Crystal; Symmetry; Functional; Result; experiment
Ca3Au4P4; P-3m1; r2SCAN+rVV10; formation energy -0.8 eV per atom; -
CaLa₄ON₄; R3m; r2SCAN+rVV10; "density 6.25 g/cm³; energy above competing phases 39 meV/atom; cohesive energy 6.01 eV/atom"; -
PbHfO₃ (lead hafnate); R3c; DFT-PBEsol; density 10.30 g/cm³; -
Pd₃Be₂; I4/mmm; DFT-PBEsol; resistivity at 300 K of a square wire 8 nm wide 14.5 μΩ cm; -
Cu₂Al; P-62m; DFT-r2SCAN; states at Fermi level 0.299 per eV per atom; -
IrSn₃As₃; Cm; r2SCAN+rVV10; magnetic moment 0.0 μB per atom; -
LiAg₂CoF₆; P-1; r2SCAN+U; magnetic moment 0.0 μB per atom; -
beta-indium monoselenide; -; vdW-DF3-opt2; "density 5.41 g/cm³; energy above competing phases -16 meV/atom"; density = 5.55 g/cm³ (hexagonal)